Crystal, System, Functional, Remark, Result
an interstitial O2 molecule in amorphous Ga-Zn oxide (Ga:Zn = 2:1), "Fermi level at the conduction band minimum, against O2 gas", DD-PBE0, "a learned potential made the glass; not checked against measurements, and a related check on crystals missed; without dispersion", standard deviation over sites beside voids of the formation energy (charge 0) 0.36 eV; standard deviation over sites beside voids of the formation energy (charge -1) 0.32 eV; standard deviation over sites beside voids of the formation energy (charge -2) 0.49 eV
porous organosilica glass (SiCOH) with Me/Si = 2/3 (simulation cell: Si27C18O45H54), "reaction Si-CH3 + H2S → Si-SH + CH4 of one molecule with one Si-CH3 bond, for the bond with the lowest-energy transition state found", r2SCAN on r2SCAN+rVV10 geometries, "barely checked against measurements; the glass is a bond-switching model; probably about 0.2 eV too low, to judge by coupled cluster on molecules", activation barrier (from the molecule's lowest state beside the bond) 2.45 eV
Si-terminated C49-TiSi2(021) with one Ti atom 1.0 Å below the surface replaced by Zn, "a < c < b setting, Zn displaced off-site", BEEF-vdW on rescaled rev-vdW-DF2 geometries, the same calculation in rev-vdW-DF2 missed its lab check on pure metals; the real surface would probably be partly covered by its own adatoms, "substitution energy (Zn taken from solid Zn, Ti returned to solid Ti) 2.10 eV"
amorphous InGaZnO_x (In/Ga/Zn molar ratio 3/2/1), "O atom (bonded to 2 In and 1 Ga at 1.93 to 2.16 Å), melt-quench model no. 4, without defects", LAK on r2SCAN geometries, "such values missed their lab check; a learned potential made the glass; the sign means little, as η is near 1", quadrupole coupling C_Q of ¹⁷O 3.64 MHz